DFT results

| compound | symmetry | case | theory | computed smallest direct gap [eV] |
|---|---|---|---|---|
| GaAl2Sb3 | No. 119 | at 0.5 GPa | HSE06 | 1.424 |